Calculated properties

According to DFT-PBEsol, Hf3NbAl2 [P-3m1] has a calculated VBM–CBM gap of 0.0 eV. According to r²SCAN+SOC, BaSr2Pd(001) [Cmcm] (5.2 Å film) has a calculated VBM–CBM gap of 0.0 eV. According to DFT-HSE06, SrGeN2(001) [P2_1/c] (10.5 Å film) has a calculated VBM–CBM gap of 2.5 eV. According to DFT-PBEsol, the (100) surface of Ca2Mg5Y [I4/mmm] (13.3 Å film) has a calculated VBM–CBM gap of 0.0 eV. According to DFT-r2SCAN, the (010) surface of Hg3Se2Te [Cc] (20.0 Å film) has a calculated VBM–CBM gap of 0.2 eV. According to DFT-HSE06, Bi5Sb7(010) [Cm] (6.6 Å film) has a calculated VBM–CBM gap of 0.4 eV. According to DFT-r2SCAN, CrAsTe(100) [Pca2_1] (6.3 Å film) has a calculated VBM–CBM gap of 0.5 eV. According to r²SCAN+rVV10, KCN [Pmmn] has a calculated VBM–CBM gap of 5.8 eV.